Simulation summary

Compound	Space group	Case	Method	Magnetic moment per atom [μ_B/atom]
Fe5GeTa4	P4/mmm	keeping the V4Fe5Ge lattice	TPSS	0.37
BCoMgMn2	P4/mmm	-	r²SCAN	1.59